Simulation summary

When BiScO3 (perovskite) (sp. gr. R3c, zero applied stress, pseudo-cubic basis with c ≥ b ≥ a) is calculated with DFT-LDA (remark: the same calculation in r2SCAN+rVV10 missed its lab check; the cell is polar, so this may be a frozen ferroelectric's response), the fraction of the b-axis ionic permittivity due to the soft mode is 0.25 and the soft-mode share of the c-axis lattice permittivity is 0.25.